crystal & space group & system & theory & remark & result \\
\hline
In3GaAl2As2Sb4 & C2 & - & MACE-MPA-0 (machine-learned potential) & - & Debye temperature ΘD from the average sound velocity 183.4 K \\
GeSb2Se2Te2 & R3m & 2D slab, 2 layers & SCAN & doubtful & valence band maximum below the vacuum level 5.8 eV \\
InGaS2Te & Imm2 & (010) surface, 7.5 Å film & r²SCAN & - & valence band maximum below the vacuum level 5.4 eV \\
SrPtIn2 & Cmcm & (001) surface, 8.0 Å film & GGA-PBEsol & doubtful & electronic density of states near the Fermi level (within about 0.2 eV) 0.792 states/eV per atom \\
GaAlN2 & P3m1 & (11-20) surface, 6.3 Å film & PBEsol+D3(BJ) & - & electron affinity χ 3.7 eV \\
GeSb2Te4 & R-3m & neutral Ge-on-Te antisite (GeTe) (next to 3 Sb and 3 Te), 28-atom cell & r²SCAN & - & average outward breathing displacement of the defect's nearest neighbours -0.185 Å; maximum host-atom displacement 0.428 Å \\
IrCoGeSi & P2_1 & (100) surface, 4.6 Å film & r²SCAN & - & electron affinity χ 4.8 eV \\
argutite (GeO2) & - & (100) surface, 17.7 Å film & LDA & - & valence band maximum below the vacuum level 8.4 eV \\
NiAl7 & C2/m & neutral interstitial H (H_i), 32-atom cell & LDA & - & electronic density of states near the Fermi level (within about 0.4 eV) 0.351 states/eV per atom \\
RhPb2 & I4/mcm & (101) surface, 6.6 Å film & GGA-PBE & - & electronic density of states near the Fermi level (within about 0.2 eV) 0.568 states/eV per atom \\
Mg2Cd4Zn4TeS9 & R3m & far pair & LDA & doubtful: it includes the strain energy of another functional's geometry & pair interaction energy E_int (negative values indicate attraction) -0.527 eV \\
InGaZnO4 & R3m & (11-20) surface, 8.3 Å film & GGA-PBEsol & - & valence band maximum below the vacuum level 6.1 eV \\
LiAg2Cd & - & (110) slab, about 9 Å thick, with Pb for the outermost Cd & rev-vdW-DF2 & - & work function 4.0 eV \\
Ba2SrCl6 & P-62m & - & MACE-MPA-0 (machine-learned potential) & - & Debye temperature ΘD from the average sound velocity 214.8 K \\
ThNiIn & P31m & Al at the In position (AlIn), 1 in 9 & MACE-MPA-0 (machine-learned potential) & - & substitutional energy -0.3 eV \\
MoWP2O10 & P4mm & - & GGA-PBE & doubtful: the run may have ended in a false, metastable or unconverged electronic or spin state & maximum site-projected spin moment 0.000 μB \\